{"compound": "a-SiO2 (4.1 OH/nm²)", "system": "reaction O-H* + HfCp(NMe2)3 → O-Hf(C5H5)(NMe2)2* + HNMe2 (HfCp(NMe2)3 = (cyclopentadienyl)tris(dimethylamido)hafnium) at a full inhibitor layer of butyltrihydroxysilane (bound by Si(nBu)(OH)3 + H* → SiC4H11O2* + H2O; 2.8 per nm²), less one molecule per cell,, cell footprint 1.45 nm², gas pressure set to 10 Pa", "method": "transition-state theory on rev-vdW-DF2//r2SCAN+rVV10", "remark": "not checked against measurements; one patch of a glass that a learned potential made; the slab has a lower form; with estimated vibrations", "log10 of the forward rate constant from the adsorbed state (s⁻¹) at 250 °C": 11.7}